Computed values

Q: What does HSE06 give for Al replacing Mg in cubic ordered Mg0.125Cd0.875Te (F-43m)?
A: The donor level (+/0) above Ev is 1.74 eV and the donor ionization energy (+/0) is 0.02 eV.

Q: What does r2SCAN with HSE06 band edges give for F replacing S in tetragonal LaBiCu2O2S2 (P4mm) (site 1b at 0.5 0.5 0.83)?
A: The donor level (+/0) above Ev is 1.42 eV and the donor ionization energy (+/0) is 0.00 eV.

Q: What does HSE06 give for Sn replacing In in tetragonal AgIn2AsS2 (I-4m2)?
A: The donor level (+/0) above Ev is 0.80 eV and the donor ionization energy (+/0) is 0.00 eV.

Q: What does HSE06 give for N replacing O paired with Sr replacing Hf in monoclinic HfO2 (remark: the host may rearrange around N_O–Sr_Hf(+4); N_O–Sr_Hf(+4) may not be converged)?
A: The transition level (4+/3+) above Ev is 0.36 eV and the transition level (4+/3+) below Ec is 5.32 eV.